Ru$_{2}$Rh$_{3}$Co$_{5}$ in P3m1, Fe at the Co position (site 5 of 5), 20% Fe / GGA-PBEsol (remark: doubtful) / density of electronic states g(E) within roughly 0.4 eV on either side of the Fermi level 1.190 states/eV per atom / spin polarization around the Fermi energy -13.38 % / net spin magnetic moment per cell 6.603 Bohr magnetons / maximum site-projected spin moment 1.776 Bohr magnetons
AgZnIn in P3m1, neutral In-on-Zn antisite, 27-atom cell / r²SCAN / density of electronic states g(E) within roughly 0.4 eV on either side of the Fermi level 0.318 states/eV per atom
Y$_{6}$In$_{2}$N(111) surface in Fm$\bar{3}$m, 22.1 Å film / GGA-PBEsol / density of electronic states g(E) within roughly 0.2 eV on either side of the Fermi level 0.849 states/eV per atom
InAl$_{7}$P$_{3}$As$_{5}$ in Cm, neutral P vacancy (next to 2 Al and 2 In), 48-atom cell / HSE (remark: doubtful: the run may have ended in a false, metastable or unconverged electronic or spin state) / calculated largest E$_{g}$ near the Fermi energy 1.356 eV / calculated occupied-unoccupied gap 0.000 eV / net spin magnetic moment per cell 0.000 Bohr magnetons / maximum site-projected spin moment 0.000 Bohr magnetons
CaNiSi3 in I4mm, neutral Si vacancy (5-fold site), 25-atom cell, from the pure elements / HSE (remark: doubtful: it includes the strain energy of another functional's geometry) / E$_{f}$ 1.02 eV
MoIr, (110) slab, about 10 Å thick ({100} on the underlying cubic axes), with Co for the outermost Ir / HSEsol (remark: doubtful) / work function φ 3.93 eV
Ta3Nb2Fe in Cmmm, (100) surface, 9.0 Å film / r2SCAN+rVV10 / density of electronic states g(E) within roughly 0.2 eV on either side of the Fermi level 0.996 states/eV per atom / spin polarization around the Fermi energy 9.08 % / maximum site-projected spin moment 2.482 Bohr magnetons
Ba3Hf2MoO9 in P-3m1, neutral Ba vacancy (site 2 of 2), 30-atom cell / r²SCAN / density of electronic states g(E) within roughly 0.4 eV on either side of the Fermi level 0.215 states/eV per atom / spin polarization around the Fermi energy 78.52 % / net spin magnetic moment per cell 2 Bohr magnetons / maximum site-projected spin moment 0.940 Bohr magnetons
TiNbWAl$_{5}$ in P4/mmm / GGA-PBEsol / density of electronic states g(E) within roughly 0.4 eV on either side of the Fermi level 0.584 states/eV per atom
InSbSeTe$_{2}$ in Cm / rev-vdW-DF2 / unit-cell edge length a 7.357 Å / unit-cell parameter b 4.250 Å / lattice parameter c 19.37 Å / mass density 6.325 g/cm³ / nearest-neighbor distance averaged over all atoms 2.930 Å / mean nearest-neighbour (NN) distance of indium for a coordination number of 6 2.977 Å
PdAu$_{2}$Ag$_{5}$ in Pbam, Ni at the Ag position (site 1 of 3), 5% Ni / GGA-PBEsol / density of electronic states g(E) within roughly 0.4 eV on either side of the Fermi level 0.348 states/eV per atom
Sc$_{2}$Pt$_{11}$AuIn$_{2}$ in I4/mmm / PET-OMAD-S (machine-learned potential) / θ$_{D}$ from the mean sound velocity 278.1 K
Au2Cu2Sn in P4/mbm / GGA-PBEsol / incompressibility 132 GPa
PbCdSn$_{2}$TeSe$_{3}$ in Pmmm / MS-PBEl / formation enthalpy -0.36 eV/atom
monoclinic InVO4 in C2/m, Cd substituting for In (site 1 of 2), 1 in 4 / AM05 / net spin magnetic moment per cell 1 Bohr magnetons / maximum site-projected spin moment 0.314 Bohr magnetons
Zr4NiGa in P4/mcc / HSE / calculated band gap E$_{g}$ 0.00 eV